crystal & space group & method & high-frequency relative permittivity & min. optical phonon freq. (Γ point) [cm^-1] & highest phonon frequency at Γ with the non-analytical term correction [cm^-1] \\
\hline
AlGaO3 & R32 & HSE06 hybrid DFT & 3.42 & 198 & 819 \\
YNbO4 (yttrium orthoniobate) & P2/c & r2SCAN meta-GGA & 4.55 & 138 & 842 \\